theta-aluminium oxide, nearest-neighbor $\mathrm{Ga_{Al}}$–$\mathrm{Hf_{Al}}$ pair, charge 0, spin 1/2, on the Al site with 4 O at a mean 1.77 Å and the Al site with 6 O at a mean 1.93 Å, about C1 symmetry, nucleus: Al with 6 O at 1.83 to 2.00 Å, 3.06 Å from the atom with the most spin by r2SCAN on HSE06 geometries (remark: this charge is never the stable one; the isotropic part lacks core polarization) => ²⁷Al isotropic hyperfine coupling constant 50.2 MHz, ²⁷Al anisotropic hyperfine constant b (A∥ = a + 2b) 1.51 MHz
wurtzite AlN in P63mc, Be on Al's site next to C on N's site, charge -1, spin 1/2, about C3v symmetry, nucleus: Al with 4 N at 1.89 to 1.93 Å, 2.94 Å from the atom with the most spin by r2SCAN on HSE06 geometries (remark: the isotropic part lacks core polarization) => ²⁷Al isotropic hyperfine coupling constant -1.41 MHz, ²⁷Al anisotropic hyperfine constant b (A∥ = a + 2b) 0.36 MHz